First-principles data

According to DFT-r2SCAN, an O atom (bonded to 1 In, 1 Ga and 2 Zn; 3.44 Å from the defect) at an O vacancy (charge +2; the missing O was bonded to 2 In, 1 Ga and 1 Zn; nearest metals Zn at 2.5 Å, In at 2.5 Å, Ga at 2.7 Å, In at 2.8 Å and Zn at 3.1 Å) in InGaZnO4 in the amorphous state (remark: such values missed their lab check; a learned potential made the glass; the sign means little, as η is near 1) has a ¹⁷O NMR quadrupolar coupling parameter C_Q of -3.13 MHz and a η (EFG) of 0.98.